{"formula": "Cs₄AuSF", "sg": "I4mm", "xc": "r2SCAN+rVV10", "conduction-band density-of-states effective mass [m0]": 3.0, "conduction-band effective DOS at 300 K [cm^-3]": 1.3e+20, "energy separation to the next conduction band [eV]": 1.16, "mh [m0]": 7.5, "valence-band density-of-states effective mass [m0]": 12, "effective valence band density of states (300 K) [cm^-3]": 1e+21}
{"formula": "CaSc", "sg": "P4/nmm", "xc": "r²SCAN", "free-carrier plasma frequency [eV]": 2.55, "root-mean-square Fermi velocity [×10⁵ m/s]": 3.04, "electrical resistivity times electron MFP [×10⁻¹⁶ Ω m²]": 24.3, "min. plasma freq. [eV]": 1.44, "largest principal plasma frequency [eV]": 2.96, "best-axis ρλ [×10⁻¹⁶ Ω m²]": 18.3}